- Al₅Rh₂ (P6₃/mmc), Ti incorporated on the Rh sublattice (Ti_{Rh}) (12-fold site), substitution level 1/8: r²SCAN-L density of states within about 0.4 eV of the Fermi energy 0.330 states/eV per atom
- HfN₄Ti₂V (P4mm), Sn incorporated on the Ti sublattice (Sn_{Ti}) (site 1 of 2), substitution level 1/8: PBEsol density of states within about 0.4 eV of the Fermi energy 0.529 states/eV per atom, spin polarisation near the Fermi level 13.88 %, net spin magnetic moment per cell 2.363 μ_B, largest atomic spin magnetic moment 0.497 μ_B
- SSc₃SeTe (C2/c): r2SCAN density of states within about 0.4 eV of the Fermi energy 0.549 states/eV per atom, enthalpy of mixing ΔH_mix from the Immm end members Sc₃SeS₂ and Sc₃SeTe₂ 28.48 meV atom⁻¹
- Ga₂LuNi (Cmcm): PBEsol density of states within about 0.4 eV of the Fermi energy 0.394 states/eV per atom, Hill-averaged shear modulus G_H 64.27 GPa, isotropic Young's modulus in the Voigt–Reuss–Hill (VRH) scheme 162.1 GPa, ν_H 0.261, polycrystalline longitudinal sound velocity 4.523 km s⁻¹, polycrystalline transverse sound velocity 2.573 km s⁻¹
- AgAl₁₂Cu₃ (Fmmm), Li incorporated on the Cu sublattice (Li_{Cu}) (next to 4 Ag and 8 Al), substitution level 1/6: r²SCAN+rVV10 density of states within about 0.4 eV of the Fermi energy 0.277 states/eV per atom
- TaGe₂ (tantalum digermanide) (P3₂12): vdW-DF3-opt2 density of states within about 0.4 eV of the Fermi energy 0.322 states/eV per atom
- Pd2BiTe3 (P-3m1): HSE06 density of states within about 0.4 eV of the Fermi energy 0.406 states/eV per atom
- ordered CaGa₀.₅Al₀.₅ (Cmcm), Si incorporated on the Al sublattice (Si_{Al}), substitution level 1/8: r2SCAN density of states within about 0.4 eV of the Fermi energy 0.567 states/eV per atom
- CuPSiZr (P4/nmm): WC (remark: doubtful) density of states within about 0.4 eV of the Fermi energy 0.179 states/eV per atom
- V16AlIn (C2/m): r2SCAN density of states within about 0.4 eV of the Fermi energy 1.210 states/eV per atom, enthalpy of mixing ΔH_mix from the I4/mmm end members V₈Al and V₈In 3.106 meV atom⁻¹
- CGe₁₅ (P1): TPSS density of states within about 0.4 eV of the Fermi energy 0.076 states/eV per atom
- Ca₂PdPt₃Zn₄ (C222), Al incorporated on the Zn sublattice (Al_{Zn}) (site 2 of 3), substitution level 1/12: r2SCAN density of states within about 0.4 eV of the Fermi energy 0.296 states/eV per atom